At the r2SCAN+rVV10 level, the etch step (*NH)SiF(CH3)2 + HF(g) + NH3(g) → *NH2 + NH3(g) + SiF2(CH3)2(g) (HF breaking the last Si-N back bond, with NH3 as the proton's relay) on (101) surface of α-cristobalite SiO2 with a single-silanol density of 4.9 nm⁻² (1.63 nm² cell) (remark: a proton is already shared or passed in the adsorbed state) shows a ZPE correction to the activation energy from the adsorbed state of -0.02 eV and a zero-point energy correction to the co-adsorption energy of the two reactant molecules of 0.22 eV.